Calculated properties

compound	symmetry	case	functional	remark	ΔE_f [eV]
Mg₁₄YSn	P6̄m2, hexagonal	point defect Hᵢ×, 32-atom host supercell, chemical potentials taken from the elemental phases	DFT (PBEsol)	-	-0.40
CuMn₂Ge₂	Pmma, orthorhombic	point defect Cᵢ×, 30-atom host supercell, chemical potentials taken from the elemental phases	DFT (PBEsol)	-	1.77
SrMg2Au4Al	R-3m	neutral Al interstitial, 32-atom cell, from the pure elements	BEEF-vdW	doubtful: it includes the strain energy of another functional's geometry	0.81
Ga₂AlP₃	P3m1, trigonal	point defect V_Al× (site 1 of 2), 36-atom host supercell, chemical potentials taken from the elemental phases	PET-OMat-S (machine-learned potential)	-	4.75
V₂Ni₉Ge	P4/mmm, tetragonal	point defect Vac_Ni× (site 2 of 4), 48-atom host supercell, chemical potentials taken from the elemental phases	MACE-MPA-0 (machine-learned potential)	-	1.99
In3Ga2As2Sb3	Imm2	neutral As vacancy (next to 4 Ga), 30-atom cell, from the pure elements	MACE-MPA-0 (machine-learned potential)	-	2.27
Ba3PtO4	I4/mmm	neutral Pt vacancy, 32-atom cell, from the pure elements	MACE-MPA-0 (machine-learned potential)	-	0.04
Sr₃Pd₄Bi₂Sb₂	P3̄m1, trigonal	point defect V_Pd× (3-fold site), 44-atom host supercell, chemical potentials taken from the elemental phases	DFT (PBEsol)	-	0.98
ScPdSn	P6̄2c, hexagonal	point defect Sc_Pd× (10-fold site), 36-atom host supercell, chemical potentials taken from the elemental phases	rMS-RPBEl	doubtful: it includes the strain energy of another functional's geometry	3.14
La2Ag4ZnAl3	C222	neutral Al vacancy (5-fold site), 30-atom cell, from the pure elements	DFT (PBEsol)	-	1.53
Ba₂ThCu₂Se₅	C2/m, monoclinic	point defect Cu_Se× (site 1 of 3), 30-atom host supercell, chemical potentials taken from the elemental phases	DFT (PBEsol)	-	3.73
InAl₄Sb₅	I4̄m2, tetragonal	point defect V_Sb× (site 3 of 3), 30-atom host supercell, chemical potentials taken from the elemental phases	DFT (r2SCAN)	-	3.98